Simulation summary

DFT-HSE06 predicts that a neutral Ti antisite on the Al site in TiNbAl2 (space group P4/mmm) (32-atom simulation cell) has an electronic DOS in a window of about ±0.4 eV centered on the Fermi energy of 0.471 states/eV per atom.

DFT-PBEsol predicts that RuFeIr6 (space group P4/mmm) has an electronic DOS in a window of about ±0.4 eV centered on the Fermi energy of 1.007 states/eV per atom and a highest spin magnetic moment among all atomic sites of 2.218 μ_B.

DFT-PBEsol predicts that La on the Ca site in CaCo3B2 (space group P6/mmm) (1-in-6 replacement) has an electronic DOS in a window of about ±0.4 eV centered on the Fermi energy of 0.517 states/eV per atom.

DFT (LDA) gives As on the P site (6-fold site) in ordered InP0.5Sb0.5 (space group P-1) (1-in-9 replacement) an electronic DOS in a window of about ±0.4 eV centered on the Fermi energy of 0.333 states/eV per atom.

DFT-r2SCAN predicts that the neutral N interstitial in PtAu15 (space group P-6m2) (32-atom simulation cell) has an electronic DOS in a window of about ±0.4 eV centered on the Fermi energy of 0.339 states/eV per atom.

DFT-HSE06 gives As on the Ir site in IrAl3 (space group P6_3/mmc) (As doping level: 25%) an electronic DOS in a window of about ±0.4 eV centered on the Fermi energy of 0.188 states/eV per atom.

r2SCAN-L predicts that Nb on the Mn site in G-phase MnAl12 (1-in-4 replacement) has an electronic DOS in a window of about ±0.4 eV centered on the Fermi energy of 0.334 states/eV per atom.

DFT-PBEsol predicts that a neutral Pd-on-Fe antisite in MnFePd3Ni3 (space group P4mm) (32-atom cell) has an electronic DOS in a window of about ±0.4 eV centered on the Fermi energy of 0.922 states/eV per atom, a spin polarisation near the Fermi level of -27.09 %, a net spin magnetization integrated over the cell of 34.87 μ_B and a highest spin magnetic moment among all atomic sites of 3.771 μ_B.

r2SCAN+rVV10+SOC gives CaCu4Al7Pb (space group P1) (two solute atoms far from each other) (remark: doubtful: the cells may differ in a second way, such as a distortion that only some of them made, so their differences needn't come from the stated change) an electronic DOS in a window of about ±0.4 eV centered on the Fermi energy of 0.267 states/eV per atom.

DFT-r2SCAN gives a neutral Ru monovacancy (8-fold site) in Hf3Ru4Al (space group R-3m) (32-atom simulation cell) an electronic DOS in a window of about ±0.4 eV centered on the Fermi energy of 0.375 states/eV per atom.

DFT-PBEsol predicts that Ca on the Mg site (site 1 of 2) in Mg3HfZr12 (space group P4/mmm) (1-in-6 replacement) has an electronic DOS in a window of about ±0.4 eV centered on the Fermi energy of 1.153 states/eV per atom.

optB88-vdW predicts that YPdGa2Al4 (space group P4/mmm) has an electronic DOS in a window of about ±0.4 eV centered on the Fermi energy of 0.222 states/eV per atom.